DFT results

formula; symmetry; system; functional; remark; result
FePt2In; P4/mmm, #123; -; HISS; not the ground state; "density of states within about 0.2 eV of the Fermi level 0.203 states/eV per atom; spin polarisation near the Fermi level 0.90 %; largest spin moment on one atom 3.566 μB"
ZnLa3O; Pm-3m; on the lattice of MgLa3O; HSE12s; doubtful; density of states within about 0.2 eV of the Fermi level 0.604 states/eV per atom
BaZnInGa2; Imm2, #44; -; HSE; -; density of states within about 0.2 eV of the Fermi level 0.323 states/eV per atom
V5RhGa2; P-4m2, #115; -; LDA; -; density of states within about 0.2 eV of the Fermi level 0.711 states/eV per atom